Simulation summary

RPBE run on isolated Co adatom on Co(0001) with 0.25 ML of Ti substituted into the surface layer (remark: the added element's arrangement is assumed) finished: nearest-neighbor Co distance at the saddle point of the minimum-barrier hop = 2.17 angstrom, perpendicular height at the transition state for the most favourable hop, referenced to the clean surface's highest atom = 1.56 angstrom, Bader partial charge at the lowest-barrier hop's transition state = -0.14 e, abs(ms) of the adatom from Hirshfeld partitioning, saddle point of the lowest-barrier hop = 1.85 Bohr magnetons